When C2As2F12N2Te4 (P2_1/c) is calculated with DFT-LDA (remark: doubtful), the hole mass (harmonic mean over directions) is 4.667 m_e. We ran r2SCAN meta-GGA on Ga3Al2P4Sb (Cm) and found that its hole mass (harmonic mean over directions) is 0.295 m_e.